First-principles data

amorphous-phase InGaZnO₄, O vacancy holding one H (charge 0; as H on metal; the missing O was bonded to 3 In; nearest metals In at 2.0 Å, In at 2.2 Å, In at 2.3 Å, Zn at 3.1 Å and In at 3.1 Å) / HSE06 (remark: not checked against measurements; a learned potential made the glass; the structure isn't a minimum in HSE06; a separate and much higher structure than the next lower charge's; it may ionize in a larger cell) / E(q) − [E(q+1) + E(q−1)]/2 (positive means charge state q is never stable) 2.10 eV